Computed values

compound, space group, system, functional, remark, result
amorphous In-Ga-Zn-O (In:Ga:Zn = 10:1:1), -, "O atom (neighbours Ga at 1.88 Å (which has 4 O), In at 2.05 Å (5 O), In at 2.14 Å (3 O); 2.66 Å from the defect) at an O vacancy with one H 2.3 Å away (charge -1; as H on metal; the missing O was bonded to 3 In; the metals nearest to the vacant site are In at 1.5 Å, In at 1.9 Å, In at 2.3 Å, In at 3.1 Å and In at 3.5 Å)", DFT (r2SCAN), "such values missed their lab check; a learned potential made the glass; it may ionize in a larger cell; metals trap two of the electrons, and in HSE06 such forms are almost never as stable as charge +1", C_Q(¹⁷O) 6.16 MHz; electric field gradient asymmetry parameter 0.33
monoclinic HfO2, P21/c, "Ti on Hf's site next to Zr on Hf's site, charge -2, spin 1, about C1 symmetry, nucleus: Ti with 7 O at 2.14 to 2.34 Å, part of the defect and with the most spin", DD-PBE0 on HSE06 geometries, "transition-metal guests' couplings missed their lab check; much of the isotropic part may be the PAW potential's error; the orbital term is left out, and may be large", ⁴⁷Ti isotropic hyperfine coupling constant 39.2 MHz